amorphous SiO2 surface with 4.1 OH groups per nm², band of the antisymmetric C-H stretch of CH3 bonded to O (the higher in wavenumber of 2 such; 3 modes per cell) at the reacting site after the step O-H* + O-Hf(OMe)3* → (O)2Hf(OMe)2* + MeOH (earlier: Hf(OMe)4 monomer binds at O-H and loses OMe as MeOH), in-plane cell area of 1.5 nm²
functional: DFT (PBEsol)
remark: not checked against measurements; one small patch, and a learned potential made the glass; the product may have lower forms; rough, from few k-points
IR band intensity per simulation cell (sum over both field directions parallel to the surface): 49 km/mol